Computed values

Calculations on interstitial chlorine diffusion in zinc-blende ZnS (1- charge state) with RPA+ on r²SCAN's orbitals (remark: this method missed its lab check) yield an Em (3D) of 0.39 eV.